According to HSE06 on r2SCAN geometries, an H atom (neighbours Ga at 1.63 Å (which has 3 O), Zn at 2.02 Å (4 O), In at 2.19 Å (5 O); nearest O at 2.54 and 2.63 Å) at an O vacancy holding one H (charge 0; as H on metal; the missing O was bonded to 2 In, 1 Ga and 1 Zn; nearest metals Ga at 1.8 Å, Zn at 1.8 Å, In at 2.3 Å, In at 3.5 Å and In at 3.6 Å) in amorphous InGaZnO4 quenched at 270 K/ps (remark: a learned potential made the glass; this form is never the stable one in HSE06) has a s-orbital spin population in the atom's PAW sphere of 0.002 electrons.